Simulation summary

crystal	space group	functional	result
Hg1 Li1 P1 S4	I-4	DFT (r2SCAN)	density-of-states mass of conduction electrons 0.54 m_0; effective density of states at the conduction band edge at room temperature 9.9e+18 cm^-3; CB1–CB2 separation 1.06 eV; effective mass of holes 1.2 m_0; density-of-states mass m_d* for holes 1.9 m_0; 300 K effective density of valence-band states N_V 6.4e+19 cm^-3
CrTi6O12	P-1	r²SCAN+U	density-of-states mass of conduction electrons 6.5 m_0; effective density of states at the conduction band edge at room temperature 4.1e+20 cm^-3; energy separation to the next conduction band of the same spin 0.01 eV; separation between the spin-up and spin-down conduction band minima 0.23 eV; effective mass of holes 11 m_0; density-of-states mass m_d* for holes 6.2 m_0
C6H13Cl3CoN2	P21	r²SCAN+rVV10	density-of-states mass of conduction electrons 11 m_0; effective density of states at the conduction band edge at room temperature 9.1e+20 cm^-3; energy separation to the next conduction band of the same spin 0.00 eV; separation between the spin-up and spin-down conduction band minima 2.20 eV; effective mass of holes 36 m_0; density-of-states mass m_d* for holes 11 m_0
NaGdIn2Br6	C2	r²SCAN+rVV10	density-of-states mass of conduction electrons 26 m_0; effective density of states at the conduction band edge at room temperature 3.2e+21 cm^-3; energy separation to the next conduction band of the same spin 0.04 eV; separation between the spin-up and spin-down conduction band minima 0.88 eV; effective mass of holes 4.3 m_0; density-of-states mass m_d* for holes 4.4 m_0